Calculated properties

1. hydroxylated (0001) surface of hexagonal La₂O₃ with 10.0 OH groups per nm², surface O atom (bonded to 2 H and 2 La; donating an H bond to O; 0.2 Å below the adsorbate-free surface's top heavy atom) beside reacted Cl2 (split into 2 × Cl (on La)), coverage 0.83 × 10¹⁴ cm⁻²: r2SCAN+rVV10 (remark: one of several forms of this termination; the surface is metastable, as it has a lower form; other products may be lower) shortest bond length O-H 0.97 Å, longest bond length O-H 1.00 Å, shortest bond length O-La 2.67 Å, longest bond length O-La 2.84 Å, hydrogen-bond length from H to its acceptor (donated to O) 1.64 Å